First-principles data

Q: What does transition-state theory on HSE06-D3(BJ)//r2SCAN+rVV10 with a ωB97M-V cluster correction give for the reaction O-AlMe(OiPr)* + N2H4 → O-Al(OiPr)(NHNH2)* + CH4 (co-reactant's ligand exchange; following O-H* + AlMe2(OiPr) → O-AlMe(OiPr)* + CH4; the grafted Al is bonded to one O and one OH of the surface) on α-cristobalite SiO₂(101) slab with 4.9 single Si–OH groups per square nanometer of surface (1.63 nm² cell) (remark: r2SCAN+rVV10 missed its lab check on barriers)?
A: The decadic logarithm of the rate of passage over the barrier (s⁻¹ per empty site) starting from gas at 1 Torr and 100 °C is -8.3, the decadic logarithm of the rate of passage over the barrier (s⁻¹ per empty site) starting from gas at 1 Torr and 200 °C is -6.3, the decadic logarithm of the rate of passage over the barrier (s⁻¹ per empty site) starting from gas at 1 Torr and 300 °C is -4.9, the decadic logarithm of the rate of passage over the barrier (s⁻¹ per empty site) starting from gas at 1 Torr and 400 °C is -4.0, the base-10 log of the elementary-step rate constant, in s⁻¹, from the adsorbed initial state at 100 °C is -8.0 and the base-10 log of the elementary-step rate constant, in s⁻¹, from the adsorbed initial state at 200 °C is -3.7.